Calculations on LN-type TiZnO3 with DFT-HSE06 (remark: doubtful: it includes the strain energy of another functional's geometry) yield an energy relative to the R-3 phase of 27.48 meV/atom.

With PET-OMat-S+D3(BJ) (machine-learned potential), we obtain for MgGeO3 [No. 11] an energy relative to the R-3 phase of 62.58 meV/atom.

Calculations on LiNbO3-type ZnGeO3 with r2SCAN+D3(BJ) yield an energy relative to the R-3 phase of 60.47 meV/atom.

With PET-OMat-S (machine-learned potential), we obtain for SnCaO3 [No. 74] an energy relative to the R-3 phase of 44.33 meV/atom.